Simulation summary

Task: estimate the PBEsol ΔSCF on r²SCAN+rVV10 geometries result for a surface P atom (bonded to 3 In, and to O of the adsorbate; 0.2 Å below the adsorbate-free surface's top heavy atom) beside reacted H2O2 (split into O (on P) and H2O (on In)) on pristine InP(110) (coverage 0.68 × 10¹⁴ cm⁻²) (remark: its lab check passed, but had no case like this; other products may be lower).
Answer: core-level P 2p3/2 binding energy (from the vacuum level of the adsorbate-free surface, calibrated to one measured line) 134.87 eV and core-level P 2p3/2 binding-energy shift (relative to the substrate's own line) 1.36 eV

Q: What does PBEsol ΔSCF on r²SCAN+rVV10 geometries give for a P atom (in C4H10O3P; bonded to 3 O and C) of reacted BuPO3H2 (split into C4H10O3P (on Ti) and H (on Ti)) on pristine TiN(100) (coverage 0.56 × 10¹⁴ cm⁻²) (remark: its lab check passed, but had no case like this; other products may be lower; the hole is probably overscreened in this small cell)?
A: The core-level P 2p3/2 binding energy (from the Fermi level, calibrated to one measured line) is 133.17 eV.